Simulation summary

Task: estimate the PBEsol result for Cl diffusion along the coincidence interface of Mo(001) with TiN(001) (near-coincidence 8:9 cell, rotated through 45°, TiN layer under -0.7% and -0.7% in-plane strain) (remark: the same calculation in r2SCAN missed its lab check; an idealized interface).
Answer: ΔE_sub of Cl relative to the most stable Cl state there 0.00 eV, energy of the Cl_Mo–v_Mo pair above the most favourable Cl configuration there 0.44 eV and relative energy of the Cl interstitial or interstitialcy, referenced to the most stable Cl state there 1.18 eV

Q: What does r²SCAN give for Cl diffusion along the fcc Ir Σ3[1-10](112) STGB (remark: this method missed its lab check)?
A: The ΔE_sub of Cl relative to the most stable Cl state there is 0.00 eV, the energy of the Cl_Ir–v_Ir pair above the most favourable Cl configuration there is 0.57 eV and the relative energy of the Cl interstitial or interstitialcy, referenced to the most stable Cl state there is 2.00 eV.